{"formula": "BaMg4Au4", "sg": "P42/nmc", "case": "197Au Mössbauer spectrum", "xc": "r²SCAN", "Mössbauer quadrupole splitting of gold [mm/s]": -2.09, "electric field gradient V_zz at Au [×10²¹ V/m²]": -18.4, "EFG asymmetry parameter η at the Au site": 0.67}
{"formula": "monoclinic Au2In2Se3S", "sg": "C2, No. 5", "case": "197Au nuclear gamma resonance (NGR) spectrum", "xc": "r2SCAN+rVV10", "Mössbauer quadrupole splitting of gold [mm/s]": -4.32, "electric field gradient V_zz at Au [×10²¹ V/m²]": -40.3, "EFG asymmetry parameter η at the Au site": 0.26}
{"formula": "monoclinic K2Dy2USe6", "sg": "C2/m, No. 12", "xc": "r2SCAN+rVV10", "remark": "4f levels left out", "calculated E_g (with SOC) [eV]": 0.82}
{"formula": "rhombohedral BaIrSi2", "sg": "R-3m, No. 166", "xc": "r²SCAN", "electric field gradient V_zz at Ir [×10²¹ V/m²]": 25.0, "EFG asymmetry parameter η at the Ir site": 0.00}
{"formula": "Ir(SO4)2", "sg": "C2/m", "xc": "r2SCAN+rVV10", "calculated E_g (with SOC) [eV]": 0.49}
{"formula": "rhombohedral MgHgBr2", "sg": "R-3m, No. 166", "xc": "r2SCAN+rVV10", "electric field gradient V_zz at Hg [×10²¹ V/m²]": 3.23, "EFG asymmetry parameter η at the Hg site": 0.00}
{"formula": "PbTiO3", "sg": "C2/c", "case": "Ni on Ti's site, site 4e at 0 0.7 0.25, in the growth that favours it most", "xc": "r2SCAN with HSE06 band edges", "remark": "further charges may be stable", "defect formation energy E^f for a mid-gap Fermi level [eV]": 0.64}
{"formula": "monoclinic Ta2Te", "sg": "C2/m, No. 12", "xc": "r²SCAN", "elastic stiffness constant C46 [GPa]": -2.1}
{"formula": "tetragonal NbP(001)/hexagonal PtSn(10-10) junction", "xc": "r2SCAN+rVV10", "remark": "the work of separation and contact potential missed their lab checks", "separation work [J m-2]": 1.45, "work function difference (NbP minus PtSn) [eV]": 0.09}
{"formula": "trigonal Cs2LiMnBr6", "sg": "P-3m1, No. 164", "xc": "HSE06", "size of the largest magnetic moment inside any manganese atomic sphere [Bohr magnetons]": 4.18}
{"formula": "Cs2NiF6", "sg": "Fm-3m", "case": "holes", "xc": "HSE06+SOC", "remark": "The holes are so heavy that they may hop rather than move in bands, which the calculation assumes", "thermoelectric power at 600 K and a carrier density of 1e+18 cm⁻³ [uV/K]": 841, "thermoelectric power at 600 K and a carrier density of 1e+19 cm⁻³ [uV/K]": 643, "thermoelectric power at 600 K and a carrier density of 1e+20 cm⁻³ [uV/K]": 445, "thermoelectric power at 600 K and a carrier density of 1e+21 cm⁻³ [uV/K]": 251}
{"formula": "orthorhombic K2TcN3", "sg": "Cmcm, No. 63", "xc": "r2SCAN shifted to the HSE06 gap", "α_dir(589 nm) [per μm]": 17}